Calculated properties

Q: What does DFT-r2SCAN give for Ni6GaAs (P4/mmm)?
A: The avg. Bader vol. (Ni) is 10.7 Å^3, the avg. Bader vol. (Ga) is 10.9 Å^3 and the avg. Bader vol. (As) is 13.7 Å^3.

Q: What does r²SCAN+rVV10 give for Y8Sn3SbTe4 (R-3m)?
A: The avg. Bader vol. (Y) is 17.2 Å^3, the avg. Bader vol. (Sn) is 42.2 Å^3, the avg. Bader vol. (Sb) is 42.1 Å^3 and the avg. Bader vol. (Te) is 42.3 Å^3.

Task: estimate the r²SCAN+U+rVV10 result for KAgCoBr4 (I-4).
Answer: avg. Bader vol. (K) 21.5 Å^3, avg. Bader vol. (Ag) 22.6 Å^3, avg. Bader vol. (Co) 15.8 Å^3 and avg. Bader vol. (Br) 38.0 Å^3

Q: What does r²SCAN+rVV10 give for lithium tetraiodoindate (P21/c)?
A: The avg. Bader vol. (Li) is 4.3 Å^3, the avg. Bader vol. (In) is 21.5 Å^3 and the avg. Bader vol. (I) is 50.1 Å^3.

Task: estimate the DFT-r2SCAN result for Mn8Co2C (Pmmm).
Answer: avg. Bader vol. (Mn) 12.0 Å^3, avg. Bader vol. (Co) 13.8 Å^3 and avg. Bader vol. (C) 10.8 Å^3

Task: estimate the DFT-r2SCAN result for ZrCrB (P4/nmm).
Answer: avg. Bader vol. (Zr) 14.6 Å^3, avg. Bader vol. (Cr) 10.5 Å^3 and avg. Bader vol. (B) 13.2 Å^3

Q: What does DFT-r2SCAN give for La6TeO12 (R-3)?
A: The avg. Bader vol. (La) is 19.0 Å^3, the avg. Bader vol. (Te) is 9.1 Å^3 and the avg. Bader vol. (O) is 15.3 Å^3.

Q: What does r²SCAN+rVV10 give for Ta2NbSe6 (C2/m)?
A: The avg. Bader vol. (Ta) is 13.3 Å^3, the avg. Bader vol. (Nb) is 13.8 Å^3 and the avg. Bader vol. (Se) is 27.3 Å^3.

Task: estimate the r²SCAN+U+rVV10 result for Ag2CrCl6 (P-1).
Answer: avg. Bader vol. (Ag) 18.0 Å^3, avg. Bader vol. (Cr) 9.0 Å^3 and avg. Bader vol. (Cl) 26.6 Å^3

Q: What does DFT-r2SCAN give for Rh13Pt3 (Amm2)?
A: The avg. Bader vol. (Rh) is 13.6 Å^3 and the avg. Bader vol. (Pt) is 15.6 Å^3.

Task: estimate the DFT-r2SCAN result for La4NiSn2 (P21/m).
Answer: avg. Bader vol. (La) 27.8 Å^3, avg. Bader vol. (Ni) 22.7 Å^3 and avg. Bader vol. (Sn) 43.0 Å^3

Task: estimate the r²SCAN+rVV10 result for BiIn2SnTe4 (P2/m).
Answer: avg. Bader vol. (Bi) 27.9 Å^3, avg. Bader vol. (In) 24.5 Å^3, avg. Bader vol. (Sn) 25.7 Å^3 and avg. Bader vol. (Te) 37.4 Å^3

Task: estimate the DFT-r2SCAN result for PrPdSi (P21/c).
Answer: avg. Bader vol. (Pr) 20.4 Å^3, avg. Bader vol. (Pd) 22.7 Å^3 and avg. Bader vol. (Si) 20.1 Å^3

Q: What does r²SCAN+rVV10 give for K2CeI4Cl2 (C2/m)?
A: The avg. Bader vol. (K) is 24.7 Å^3, the avg. Bader vol. (Ce) is 19.1 Å^3, the avg. Bader vol. (I) is 51.6 Å^3 and the avg. Bader vol. (Cl) is 35.1 Å^3.

Q: What does DFT-r2SCAN give for ZrCo6Ge6 (P6/mmm)?
A: The avg. Bader vol. (Zr) is 13.2 Å^3, the avg. Bader vol. (Co) is 11.3 Å^3 and the avg. Bader vol. (Ge) is 14.5 Å^3.

Q: What does DFT-r2SCAN give for NiRuGe2 (Pmc21)?
A: The avg. Bader vol. (Ni) is 12.0 Å^3, the avg. Bader vol. (Ru) is 16.0 Å^3 and the avg. Bader vol. (Ge) is 14.0 Å^3.